cubic Zn7Pt in Fm-3m, #225, Pd replacing Pt (PdPt), 25% Pd-doped / DFT (r2SCAN) / density of electronic states g(E) within roughly 0.4 eV on either side of the Fermi level: 0.228 states/eV per atom
hexagonal TaMo2TiS8 in P-6m2, #187, neutral vacant Mo site (VMo), 36-atom cell, μ_i = μ_i(pure element) / BEEF-vdW (remark: doubtful: it includes the strain energy of another functional's geometry) / defect formation energy: 5.56 eV